Simulation summary

Q: What does PET-OMat-S (machine-learned potential) give for CoMnNi6 in P4/mmm?
A: The polycrystalline shear modulus in the Voigt-Reuss-Hill approximation is 91.07 GPa, the polycrystalline Young's modulus (Hill) is 234.0 GPa, the elastic stiffness coefficient c11 is 253.0 GPa, the elastic stiffness coefficient c12 is 144.4 GPa, the elastic stiffness coefficient c13 is 145.5 GPa and the elastic stiffness coefficient c33 is 252.3 GPa.

Q: What does PET-OMat-S (machine-learned potential) give for IrP3 in Im-3 (on the lattice of IrAs3)?
A: The polycrystalline shear modulus in the Voigt-Reuss-Hill approximation is 77.36 GPa, the polycrystalline Young's modulus (Hill) is 167.8 GPa, the elastic stiffness coefficient c11 is 177.8 GPa, the elastic stiffness coefficient c12 is 12.09 GPa, the elastic stiffness coefficient c44 is 73.91 GPa and the ν (Hill average) is 0.085.

Task: estimate the PET-MAD-S 1.6 (machine-learned potential) result for CsCuZrN2 in P-4m2.
Answer: polycrystalline shear modulus in the Voigt-Reuss-Hill approximation 26.26 GPa, polycrystalline Young's modulus (Hill) 70.54 GPa, elastic stiffness coefficient c11 164.6 GPa, elastic stiffness coefficient c12 101.1 GPa, elastic stiffness coefficient c13 27.22 GPa and elastic stiffness coefficient c33 93.96 GPa

Q: What does SevenNet-0 (machine-learned potential) give for AlO3Sc in R3 (ordered R3 structure with 50% unlike-atom pairs)?
A: The polycrystalline shear modulus in the Voigt-Reuss-Hill approximation is 89.93 GPa, the polycrystalline Young's modulus (Hill) is 233.9 GPa, the highest Gamma-point phonon wavenumber of the calculated cell is 732.2 1/cm and the E − E(R3c ordering) is 27.97 meV/atom.
As measured, AlO3Sc (perovskite, Pnma) has a shear modulus of 140 GPa (isotropic aggregate).